{"formula": "Ba8As4OF2", "sg": "I4/mmm", "xc": "r²SCAN+rVV10", "occupation n_2p per O atom": 5.3, "O 2p-band center vs. VBM (occupied states) [eV]": -2.82, "occupation n_2p per F atom": 5.6, "F 2p-band center vs. VBM (occupied states) [eV]": -6.73}
{"formula": "WRu2Ir", "sg": "No. 63", "xc": "DFT (r2SCAN)", "occupation n_5d per W atom": 4.8, "W 5d-band center vs. EF (occupied states) [eV]": -3.14, "occupation n_4d per Ru atom": 7.2, "Ru 4d-band center vs. EF (occupied states) [eV]": -2.98, "occupation n_5d per Ir atom": 7.8, "Ir 5d-band center vs. EF (occupied states) [eV]": -3.60}
{"formula": "SrLa2YS4", "sg": "P2/m", "xc": "DFT (r2SCAN)", "occupation n_5d per La atom": 2.1, "occupation n_4f per La atom": 0.2, "La 4f-band center vs. EF (occupied states) [eV]": -2.68, "occupation n_4d per Y atom": 2.0, "occupation n_3p per S atom": 4.7, "S 3p-band center vs. EF (occupied states) [eV]": -4.75}
{"formula": "Li2Nd2Ge3", "sg": "No. 63", "xc": "DFT (r2SCAN)", "occupation n_5d per Nd atom": 2.2, "Nd 5d-band center vs. EF (occupied states) [eV]": -2.24, "occupation n_4s per Ge atom": 1.4, "Ge 4s-band center vs. EF (occupied states) [eV]": -8.49, "occupation n_4p per Ge atom": 3.1, "Ge 4p-band center vs. EF (occupied states) [eV]": -2.37}
{"formula": "Bi2Cu2O2TeS", "sg": "No. 99", "xc": "DFT (r2SCAN)", "occupation n_3p per S atom": 5.0, "S 3p-band center vs. VBM (occupied states) [eV]": -4.07}
{"formula": "SrLa2Mn2O7", "sg": "No. 107", "xc": "r²SCAN+U", "occupation n_5d per La atom": 1.2, "La 5d-band center vs. EF (occupied states) [eV]": -4.70, "occupation n_4f per La atom": 0.2, "La 4f-band center vs. EF (occupied states) [eV]": -3.80, "occupation n_3d per Mn atom": 4.9, "Mn 3d-band center vs. EF (occupied states) [eV]": -4.69}
{"formula": "Ni8Bi8SI", "sg": "No. 75", "xc": "DFT (r2SCAN)", "occupation n_3d per Ni atom": 8.9, "Ni 3d-band center vs. EF (occupied states) [eV]": -1.97, "occupation n_6s per Bi atom": 1.9, "Bi 6s-band center vs. EF (occupied states) [eV]": -11.01, "occupation n_6p per Bi atom": 3.1, "occupation n_3p per S atom": 4.5}
{"formula": "La2YAuTe5", "sg": "No. 36", "xc": "r²SCAN+rVV10", "occupation n_5s per Te atom": 1.7, "Te 5s-band center vs. VBM (occupied states) [eV]": -11.45, "occupation n_5p per Te atom": 4.5, "Te 5p-band center vs. VBM (occupied states) [eV]": -3.00}
{"formula": "NbNiAs2", "sg": "No. 62", "xc": "DFT (r2SCAN)", "occupation n_4p per As atom": 3.5, "As 4p-band center vs. EF (occupied states) [eV]": -4.33}
{"formula": "Rh3Te2", "sg": "No. 11", "xc": "DFT (r2SCAN)", "occupation n_4d per Rh atom": 8.4, "Rh 4d-band center vs. EF (occupied states) [eV]": -2.71, "occupation n_5s per Te atom": 1.7, "Te 5s-band center vs. EF (occupied states) [eV]": -12.76, "occupation n_5p per Te atom": 3.9, "Te 5p-band center vs. EF (occupied states) [eV]": -4.93}
{"formula": "Sc3Ni7Ga2", "sg": "No. 166", "xc": "DFT (r2SCAN)", "occupation n_3d per Sc atom": 1.9, "Sc 3d-band center vs. EF (occupied states) [eV]": -2.28, "occupation n_3d per Ni atom": 8.8, "Ni 3d-band center vs. EF (occupied states) [eV]": -2.14, "occupation n_4s per Ga atom": 1.2, "Ga 4s-band center vs. EF (occupied states) [eV]": -7.36}
{"formula": "Rb3Cd2FeCl9", "sg": "No. 12", "xc": "r²SCAN+U+rVV10", "occupation n_3p per Cl atom": 5.7, "Cl 3p-band center vs. VBM (occupied states) [eV]": -2.18}
{"formula": "CdMnIn2Cl6", "sg": "No. 148", "xc": "r²SCAN+U+rVV10", "occupation n_5p per In atom": 0.7, "occupation n_3p per Cl atom": 5.6, "Cl 3p-band center vs. VBM (occupied states) [eV]": -2.49}
{"formula": "K2Cu2MnCl6", "sg": "C2/m", "xc": "r²SCAN+U+rVV10", "occupation n_3p per K atom": 6.0, "K 3p-band center vs. VBM (occupied states) [eV]": -13.49, "occupation n_3d per Cu atom": 9.8, "Cu 3d-band center vs. VBM (occupied states) [eV]": -0.96, "occupation n_3d per Mn atom": 5.2, "Mn 3d-band center vs. VBM (occupied states) [eV]": -4.03}
{"formula": "La3Ga5SnO14", "sg": "No. 150", "xc": "DFT (r2SCAN)", "occupation n_4p per Ga atom": 0.8, "Ga 4p-band center vs. VBM (occupied states) [eV]": -2.84, "occupation n_5s per Sn atom": 0.6, "Sn 5s-band center vs. VBM (occupied states) [eV]": -5.81, "occupation n_5p per Sn atom": 0.9, "Sn 5p-band center vs. VBM (occupied states) [eV]": -3.21}
{"formula": "Cs2GdYS4", "sg": "No. 164", "xc": "r²SCAN+rVV10", "occupation n_5p per Cs atom": 5.9, "Cs 5p-band center vs. VBM (occupied states) [eV]": -7.87, "occupation n_5d per Gd atom": 1.8, "occupation n_4f per Gd atom": 7.1, "Gd 4f-band center vs. VBM (occupied states) [eV]": -3.68, "occupation n_4d per Y atom": 1.7}
{"formula": "CuCoFeF6", "sg": "No. 102", "xc": "r²SCAN+U", "occupation n_2p per F atom": 5.7, "F 2p-band center vs. VBM (occupied states) [eV]": -5.46}
{"formula": "CuZn(SeO3)2", "sg": "P21/c", "xc": "r²SCAN+U", "occupation n_3d per Cu atom": 9.2, "Cu 3d-band center vs. VBM (occupied states) [eV]": -3.38, "occupation n_3d per Zn atom": 9.9, "Zn 3d-band center vs. VBM (occupied states) [eV]": -4.74, "occupation n_4p per Se atom": 2.1, "Se 4p-band center vs. VBM (occupied states) [eV]": -4.91}
{"formula": "Mg11Cu4Zn9", "sg": "Cmmm", "xc": "DFT (r2SCAN)", "occupation n_3d per Cu atom": 9.9, "Cu 3d-band center vs. EF (occupied states) [eV]": -3.50, "occupation n_3d per Zn atom": 10, "Zn 3d-band center vs. EF (occupied states) [eV]": -7.58}
{"formula": "C20H17NO", "sg": "No. 2", "xc": "r²SCAN+rVV10", "occupation n_2p per N atom": 3.6, "N 2p-band center vs. VBM (occupied states) [eV]": -3.20}
{"formula": "SrRh3Ga2", "sg": "No. 191", "xc": "DFT (r2SCAN)", "occupation n_4d per Rh atom": 8.5, "Rh 4d-band center vs. EF (occupied states) [eV]": -2.06, "occupation n_4s per Ga atom": 1.2, "Ga 4s-band center vs. EF (occupied states) [eV]": -6.83, "occupation n_4p per Ga atom": 2.1, "Ga 4p-band center vs. EF (occupied states) [eV]": -3.11}
{"formula": "FrFe2Cl6", "sg": "C2", "xc": "r²SCAN+U+rVV10", "occupation n_3d per Fe atom": 6.0, "Fe 3d-band center vs. VBM (occupied states) [eV]": -4.88, "occupation n_3p per Cl atom": 5.6, "Cl 3p-band center vs. VBM (occupied states) [eV]": -2.62}
{"formula": "Ti3CuGa2", "sg": "No. 65", "xc": "DFT (r2SCAN)", "occupation n_4p per Ga atom": 2.6, "Ga 4p-band center vs. EF (occupied states) [eV]": -3.01}
{"formula": "ZrCuAgZn", "sg": "No. 216", "xc": "DFT (r2SCAN)", "occupation n_3d per Zn atom": 10, "Zn 3d-band center vs. EF (occupied states) [eV]": -7.20}